At the AM05 level, Pd3AuSn2Sb6 (space group R-3) (remark: doubtful: it includes the strain energy of another functional's geometry) shows a heat of formation of -0.28 eV/atom.

At the r2SCAN meta-GGA level, Al2In2NPAs2 (space group Amm2) shows a heat of formation of -0.43 eV/atom.

At the vdW-DF2 level, Ni2BiCuIn8 (space group P422) shows a heat of formation of 0.13 eV/atom.

According to r²SCAN+rVV10, Hf3ZrS5Te3 (space group P3m1) has a heat of formation of -1.53 eV/atom.

At the DFT (PBEsol) level, CrFe5Cu2 (space group I4/mmm) (remark: doubtful) shows a heat of formation of 0.11 eV/atom.

According to MACE-MPA-0 (machine-learned potential), CaScZn2Ge2 (space group P-3m1) has a heat of formation of -0.51 eV/atom.

At the DFT (PBEsol) level, HfAgZn2 (space group Fm-3m) shows a heat of formation of -0.11 eV/atom.

At the r2SCAN meta-GGA level, Ti2ZrC (space group P6_3/mmc) shows a heat of formation of -0.55 eV/atom.

At the r2SCAN meta-GGA level, Rh4AuMg3 (space group I4/mmm) shows a heat of formation of -0.34 eV/atom.

At the SCAN+rVV10 level, YAg2Si2 (space group I4/mmm) shows a heat of formation of -0.46 eV/atom.

At the AM05 level, YScCO (space group P6_3mc) shows a heat of formation of -1.79 eV/atom.

At the LAK level, In5N3As2 (space group I4/mmm) (remark: doubtful: it includes the strain energy of another functional's geometry) shows a heat of formation of 0.35 eV/atom.

According to SevenNet-l3i5 (machine-learned potential), NiPtAgCuGa4 (space group Pmm2) has a heat of formation of -0.18 eV/atom.

At the RPA@r²SCAN level, Ga4AlPN6 (space group R3) shows a heat of formation of -0.51 eV/atom.

At the r2SCAN meta-GGA level, Mn2Fe3In3 (space group Pmmm) shows a heat of formation of 0.11 eV/atom.

At the DFT (PBEsol) level, SrMg6Al2 (space group P4/mmm) shows a heat of formation of -0.07 eV/atom.

At the DFT (PBEsol) level, K2ZrTaC6 (space group Fm-3m) shows a heat of formation of 1.60 eV/atom.

At the DFT (PBEsol) level, Y2NiGe6 (space group Amm2) shows a heat of formation of -0.61 eV/atom.

According to r2SCAN meta-GGA, Cd6Se4TeS (space group C222) has a heat of formation of -0.72 eV/atom.

At the PET-OMat-S (machine-learned potential) level, AsTe2 (space group C2/m) shows a heat of formation of 0.02 eV/atom.

According to MS2, Cr2Cu3Ge (space group P63/mmc) (remark: not the ground state) has a heat of formation of 0.16 eV/atom.

At the HSE06 hybrid DFT level, GdAu2Pb (space group Fm-3m) shows a heat of formation of -0.59 eV/atom.

According to DFT-LDA, Sc2Ni9Ga (space group P4/mmm) (remark: doubtful) has a heat of formation of -0.41 eV/atom.

At the DFT (PBEsol) level, Ti6Fe5Al (space group Immm) shows a heat of formation of -0.40 eV/atom.

At the OFR2 level, Au4Pd4Ge (space group I4/mmm) shows a heat of formation of -0.11 eV/atom.

According to r2SCAN meta-GGA, RbCsSc2S4 (space group P-6m2) has a heat of formation of -1.99 eV/atom.

At the HSE06 hybrid DFT level, Ga3VO7 (space group R3m) shows a heat of formation of -2.12 eV/atom.

According to DFT-LDA, Pt4Cd3Al (space group I4/mmm) has a heat of formation of -0.49 eV/atom.

According to DFT (PBEsol), cadmium orthogermanate (space group Pbam) has a heat of formation of -1.40 eV/atom.

At the LAK level, HfPtS3Te (space group P3m1) (remark: doubtful: it includes the strain energy of another functional's geometry) shows a heat of formation of -1.09 eV/atom.

According to PET-OMat-S+D3(BJ) (machine-learned potential), Sc4In3N7 (space group I4/mmm) (I4/mmm order with 38% unlike pairs) has a heat of formation of -1.13 eV/atom.

At the r2SCAN meta-GGA level, Pb3Ge12Si (space group R3m) shows a heat of formation of 0.16 eV/atom.